DFT results

We ran PBEsol on SnGe₄S₂Te₃ (space group R3m) (remark: without LO-TO splitting) and found that its top zone-centre optical mode is 231 cm^-1.
We ran SevenNet-0 (machine-learned potential) on Ru₄Ni (space group Immm) (remark: without LO-TO splitting) and found that its top zone-centre optical mode is 256 cm^-1.
We ran PBEsol on In₃Ga₂P₅ (space group I4̄m2) (remark: without LO-TO splitting) and found that its top zone-centre optical mode is 353 cm^-1.
We ran PBEsol on BSi₂As (space group I4̄2d) (remark: without LO-TO splitting) and found that its top zone-centre optical mode is 743 cm^-1.
We ran PET-OMat-S (machine-learned potential) on Fe4CoGa2 (space group R-3m) (remark: without LO-TO splitting) and found that its top zone-centre optical mode is 268 cm^-1.
When Ge₂Sb₄STe₇ (space group Pm) is calculated with rVV10 (remark: without LO-TO splitting), the top zone-centre optical mode is 207 cm^-1.
When VWSn (space group I4/mmm) is calculated with r2SCAN (remark: without LO-TO splitting), the top zone-centre optical mode is 303 cm^-1.
We ran PBEsol on LaRh2CoGa4 (space group R-3m) (remark: without LO-TO splitting) and found that its top zone-centre optical mode is 232 cm^-1.